α-quartz SiO2 in P3_221, As_Si-B_Si pair, charge +1, spin 1/2, about C1 symmetry, nucleus: O with 1 B at 1.45 Å and 1 Si at 1.65 Å, 2.2 Å from the atom with the most spin
functional: HSE
remark: HSE06, which gave the structure, may spread the hole too far
isotropic ¹⁷O hyperfine coupling a: -30.8 MHz
axial ¹⁷O hyperfine coupling b (A∥ = a + 2b): -64.2 MHz
quadrupole coupling eQVzz/h of ¹⁷O: 8.43 MHz
field-gradient asymmetry η: 0.39
net spin on the atom (in its Voronoi cell): 0.384 electrons
net s spin on the atom (in its PAW sphere): 0.007 electrons

monoclinic HfO2 in P2_1/c, La_Hf defect, charge +2, spin 3/2, about C1 symmetry, nucleus: O with 3 Hf at 2.13 to 2.17 Å, 1 La at 2.37 Å and 1 O at 2.37 Å, 2.37 Å from the atom with the most spin
functional: r²SCAN on HSE06 geometries
remark: a lower, rearranged state exists; in a test radical the isotropic part was over 25% off the all-electron value
isotropic ¹⁷O hyperfine coupling a: -2.99 MHz
axial ¹⁷O hyperfine coupling b (A∥ = a + 2b): -3.89 MHz